Q: What does SevenNet-l3i5 (machine-learned potential) give for NpSn$_{3}$ [Pm$\bar{3}$m]?
A: The highest Γ-point phonon frequency of the simulation cell is 135.4 cm⁻¹.

Task: estimate the MACE-MPA-0 (machine-learned potential) result for PbCdSn$_{2}$TeSe$_{3}$ [Fmmm].
Answer: highest Γ-point phonon frequency of the simulation cell 137.6 cm⁻¹ and total-energy difference E − E(ordered Pmmm) -0.239 meV atom⁻¹

Q: What does MACE-MPA-0 (machine-learned potential) give for Co$_{3}$Au$_{3}$Ag$_{2}$ [Pm]?
A: The highest Γ-point phonon frequency of the simulation cell is 181.8 cm⁻¹.

Q: What does SevenNet-0 (machine-learned potential) give for Cs$_{2}$BaIrO$_{4}$ [I$\bar{4}$m2] (remark: not the ground state)?
A: The highest Γ-point phonon frequency of the simulation cell is 708.1 cm⁻¹.

Task: estimate the SevenNet-l3i5 (machine-learned potential) result for Hf$_{2}$TiVO$_{8}$ [Pmmm].
Answer: highest Γ-point phonon frequency of the simulation cell 804.7 cm⁻¹ and total-energy difference E − E(ordered Imm2) 13.91 meV atom⁻¹

Task: estimate the MACE-MPA-0 (machine-learned potential) result for Ag$_{2}$CuNTe$_{4}$ [P$\bar{4}$2$_{1}$m] (remark: doubtful: it relaxed to a cell whose proportions differ from the given one's by over 8%).
Answer: highest Γ-point phonon frequency of the simulation cell 385.9 cm⁻¹ and total-energy difference E − E(ordered I$\bar{4}$) -10.09 meV atom⁻¹

Q: What does SevenNet-0 (machine-learned potential) give for IrCo$_{2}$PdGa$_{4}$ [C2]?
A: The highest Γ-point phonon frequency of the simulation cell is 220.4 cm⁻¹, the Poisson's ratio from the Hill-averaged bulk and shear moduli is 0.447, the longitudinal acoustic velocity (polycrystalline average) is 4.039 km s⁻¹, the S-wave velocity of the polycrystalline material is 1.252 km s⁻¹ and the elastic Debye temperature θ$_{D}$ is 178.4 K.

Task: estimate the SevenNet-0 (machine-learned potential) result for CoPtNi$_{2}$Si$_{4}$ [Amm2] (Amm2 ordered phase, 60% dissimilar pairs) (remark: doubtful: it relaxed to a cell whose proportions differ from the given one's by over 8%).
Answer: highest Γ-point phonon frequency of the simulation cell 385.5 cm⁻¹

Task: estimate the PET-OMat-S (machine-learned potential) result for Lu2NiO4 [Fmmm].
Answer: highest Γ-point phonon frequency of the simulation cell 828.1 cm⁻¹

Task: estimate the SevenNet-l3i5 (machine-learned potential) result for NbGaF$_{3}$ [Pm$\bar{3}$m].
Answer: highest Γ-point phonon frequency of the simulation cell 341.5 cm⁻¹

Task: estimate the SevenNet-l3i5 (machine-learned potential) result for Tl$_{2}$MnSiS$_{4}$ [I$\bar{4}$2m].
Answer: highest Γ-point phonon frequency of the simulation cell 491.1 cm⁻¹

Q: What does PET-MAD-S 1.6 (machine-learned potential) give for SnGe3STeSe2 [Amm2]?
A: The highest Γ-point phonon frequency of the simulation cell is 232.9 cm⁻¹.

Q: What does PET-OMat-S (machine-learned potential) give for Ag$_{2}$HgGeS$_{2}$Te$_{2}$ [Ama2]?
A: The highest Γ-point phonon frequency of the simulation cell is 300.5 cm⁻¹ and the total-energy difference E − E(ordered Fmm2) is 8.829 meV atom⁻¹.

Q: What does PET-OMat-S (machine-learned potential) give for MoSbF6 [P3] (remark: not the ground state)?
A: The highest Γ-point phonon frequency of the simulation cell is 572.9 cm⁻¹ and the total-energy difference E − E(ordered R$\bar{3}$) is -1.162 meV atom⁻¹.

Q: What does PET-OMAD-S (machine-learned potential) give for MgHgSi$_{2}$As$_{4}$ [Ama2]?
A: The highest Γ-point phonon frequency of the simulation cell is 447.4 cm⁻¹ and the total-energy difference E − E(ordered I$\bar{4}$) is 75.95 meV atom⁻¹.

Task: estimate the PET-OMat-S (machine-learned potential) result for YSn$_{3}$ [P4/mmm].
Answer: highest Γ-point phonon frequency of the simulation cell 138.5 cm⁻¹

Task: estimate the SevenNet-0+D3(BJ) (machine-learned potential) result for NaCuIn$_{2}$Se$_{4}$ [Aem2].
Answer: highest Γ-point phonon frequency of the simulation cell 219.6 cm⁻¹ and total-energy difference E − E(ordered I$\bar{4}$2m) 33.27 meV atom⁻¹

Task: estimate the SevenNet-0 (machine-learned potential) result for Na$_{2}$Bi$_{2}$O$_{2}$SSe [Cm].
Answer: highest Γ-point phonon frequency of the simulation cell 449.2 cm⁻¹ and total-energy difference E − E(ordered P4mm) 0.629 meV atom⁻¹

Q: What does SevenNet-l3i5 (machine-learned potential) give for Rh2AgGe [Pm-3m]?
A: The highest Γ-point phonon frequency of the simulation cell is 265.7 cm⁻¹ and the total-energy difference E − E(ordered Fm$\bar{3}$m) is -24.30 meV atom⁻¹.

Q: What does SevenNet-0 (machine-learned potential) give for Ti$_{3}$Ir$_{2}$NiIn$_{2}$Si [Ama2]?
A: The highest Γ-point phonon frequency of the simulation cell is 253.2 cm⁻¹ and the total-energy difference E − E(ordered Amm2) is 60.70 meV atom⁻¹.

Task: estimate the MACE-MPA-0 (machine-learned potential) result for FePbGe [P4/mbm].
Answer: highest Γ-point phonon frequency of the simulation cell 212.7 cm⁻¹ and total-energy difference E − E(ordered Ima2) -16.31 meV atom⁻¹

Task: estimate the GGA-PBEsol result for TaGaF$_{3}$ [Pm$\bar{3}$m].
Answer: highest Γ-point phonon frequency of the simulation cell 411.8 cm⁻¹

Q: What does PET-OMat-S (machine-learned potential) give for CoAu$_{2}$CuGe$_{2}$ [Immm]?
A: The highest Γ-point phonon frequency of the simulation cell is 202.7 cm⁻¹.

Q: What does GGA-PBEsol give for BaSrHfS$_{4}$ [Cmcm]?
A: The highest Γ-point phonon frequency of the simulation cell is 478.4 cm⁻¹ and the total-energy difference E − E(ordered I4mm) is 0.628 meV atom⁻¹.